Calculated properties

Task: estimate the r2SCAN+rVV10 result for Zr5P2Se4 in No. 166.
Answer: bare conduction-electron plasma energy Ep 2.22 eV, minimum unscreened ħω_p over polarizations 0.87 eV, lowest volume plasmon energy Ep 19.15 eV, solar absorptivity of the opaque material 48 %, luminous transmittance of a 10 nm thick film 27 % and hyperbolic window width 0.00 eV

Task: estimate the r²SCAN result for Sc3Pd2Au3 in P-62m.
Answer: bare conduction-electron plasma energy Ep 3.56 eV, minimum unscreened ħω_p over polarizations 3.16 eV, lowest volume plasmon energy Ep 11.00 eV, localised surface plasmon Q factor (−ε1/ε2) for 633 nm light 0.13, solar absorptivity of the opaque material 42 % and luminous transmittance of a 10 nm thick film 30 %